Simulation summary

r²SCAN+D3(BJ) run on Al4Se3S3 (Cm), +0.5% uniaxial strain along [001] finished: d_max from S to its first coordination shell = 2.372 Å, average lateral strain = -0.123 %
HSE06+D3 run on SiSSe (Ima2) finished: d_max from S to its first coordination shell = 2.132 Å
DFT-HSE06 run on RaS2 (C2/c), +0.8% biaxial strain in the (001) plane finished: d_max from S to its first coordination shell = 2.107 Å, strain perpendicular to the (001) plane = -0.750 %
DFT-r2SCAN run on orthorhombic iron disulphide, (001) in-plane biaxial strain of -0.75% finished: d_max from S to its first coordination shell = 2.243 Å, strain perpendicular to the (001) plane = 0.350 %
r²SCAN+D3(BJ) run on SnPtS₂Se₂ (C2/m), uniaxial strain ε = +1.6% along [001] finished: d_max from S to its first coordination shell = 2.587 Å, average lateral strain = -0.558 %
DFT-r2SCAN run on Cu₃TaS₂Te₂ (Cmm2), under an applied pressure of 6 GPa finished: d_max from S to its first coordination shell = 2.310 Å, volume strain εV = -11.16 %
r²SCAN+D3(BJ) run on Ga2Se2S (Cm), -3% biaxial strain in the (100) plane finished: d_max from S to its first coordination shell = 2.537 Å, strain perpendicular to the (100) plane = 2.151 %
DFT-r2SCAN run on MgCu2SiS4 (Pmn21) finished: d_max from S to its first coordination shell = 2.471 Å